Simulation summary

At the r2SCAN+U level, the (0 0 1) facet of Mn35Sb2O40 (P-1, No. 2) (on: cation) shows a CO adsorption energy at a metal or metalloid cation site of -0.32 eV.